Calculated properties

| crystal | case | method | remark | zinc-67 quadrupolar coupling C_Q [MHz] |
|---|---|---|---|---|
| InGaZnO4 quenched into the amorphous state at 3 K ps⁻¹ | Zn atom (bonded to 4 O and 1 H; to 4 O without the defect; 1.69 Å from the defect) at interstitial H (charge -1; as H on metal; nearest metals Zn at 1.6 Å, Zn at 1.7 Å, Ga at 2.7 Å, In at 2.9 Å and In at 3.3 Å) | LAK on r²SCAN geometries | such values missed their lab check; a learned potential made the glass; usually not the lowest form at this charge | 19.9 |